Computed values

1. CsCuF4 (I4/mcm): r2SCAN meta-GGA crystal density 3.84 g/cc, atomisation energy per atom 3.49 eV per atom
2. Fe4O5 (Cmcm): r2SCAN+U crystal density 5.57 g/cc, E$_{hull}$ (compound itself excluded from the hull) 85 meV atom⁻¹, Fermi-level density of states 0.14 per eV per atom